With DFT-PBEsol, we obtain for the arsenic interstitial in periclase (magnesium monoxide) (in the lowest-lying minimum on its diffusion path) (remark: not checked against measurements) a charge-state +3 relaxation volume, Fermi level pinned to the valence band edge of 34.5 Å^3 and a trace of the relaxation volume tensor for q = +3, E_F at the CBM of 63.8 Å^3.
With DFT-PBEsol, we obtain for the gold interstitial in monoclinic gallium sesquioxide (in the lowest-lying minimum on its diffusion path) (remark: not checked against measurements) a charge-state +1 relaxation volume, Fermi level pinned to the valence band edge of 18.8 Å^3 and a trace of the relaxation volume tensor for q = +1, E_F at the CBM of 26.1 Å^3.
With DFT (r2SCAN), we obtain for yttrium replacing silicon in 4H-carborundum (space group P6₃mc) (most stable geometry for each charge state) (remark: not checked against measurements) a relaxation volume ΔV_rel of the 0 charge state of 14.1 Å^3, a slope of the defect formation energy versus biaxial strain in the (001) plane (tensile positive) for charge state 0 of -419 meV/%, a strain derivative of the defect formation energy for uniaxial stress along [100] (tensile strain positive), charge state 0, minimum over defect orientations of -173 meV/% and a maximum ∂E_form/∂ε over orientations, uniaxial tension along [100] with lateral relaxation, charge state 0 of -156 meV/%.
Calculations on Lu vacancy in Al2Lu (space group Fd-3m) with DFT (r2SCAN) yield a point-defect relaxation volume from a 96-site supercell calculation of -3.7 Å^3.
With hybrid DFT (HSE06), we obtain for the tin interstitial in zinc-blende indium monophosphide (in the lowest-lying minimum on its diffusion path) (remark: a rival form or path lies close; the same calculation in r2SCAN missed its lab check) a charge-state +2 relaxation volume, Fermi level pinned to the valence band edge of 35.6 Å^3 and a trace of the relaxation volume tensor for q = +2, E_F at the CBM of 64.0 Å^3.
Calculations on the molybdenum interstitial in wurtzite gallium mononitride (most stable geometry for each charge state) with hybrid DFT (HSE06) (remark: not checked against measurements) yield a charge-state +1 relaxation volume, Fermi level pinned to the valence band edge of 17.3 Å^3, a trace of the relaxation volume tensor for q = +1, E_F at the CBM of 23.4 Å^3, a biaxial strain coefficient of the formation energy ((001) plane, tensile strain positive) in charge state +1, Fermi energy at the valence-band maximum of -428 meV/% and a dE_f/dε (uniaxial stress ∥ [100], tensile ε > 0, q = +1, E_F = E_VBM) of -145 meV/%.
Calculations on the complex formed by fluorine replacing oxygen and the hydrogen interstitial in zircon-type ZrSiO₄ (most stable geometry for each charge state) with DFT (r2SCAN) (remark: not checked against measurements) yield a relaxation volume ΔV_rel of the 0 charge state of 2.3 Å^3, a slope of the defect formation energy versus biaxial strain in the (001) plane (tensile positive) for charge state 0 of -3 meV/%, a strain derivative of the defect formation energy for uniaxial stress along [100] (tensile strain positive), charge state 0, minimum over defect orientations of -7 meV/% and a maximum ∂E_form/∂ε over orientations, uniaxial tension along [100] with lateral relaxation, charge state 0 of 5 meV/%.
With DFT (r2SCAN), we obtain for the complex formed by a zinc substitutional and a single vacancy in elemental silicon-I (most stable geometry for each charge state) a relaxation volume ΔV_rel of the 0 charge state of -24.0 Å^3, a slope of the defect formation energy versus biaxial strain in the (001) plane (tensile positive) for charge state 0 of 184 meV/%, a strain derivative of the defect formation energy for uniaxial stress along [110] (tensile strain positive), charge state 0, minimum over defect orientations of 46 meV/% and a maximum ∂E_form/∂ε over orientations, uniaxial tension along [110] with lateral relaxation, charge state 0 of 127 meV/%.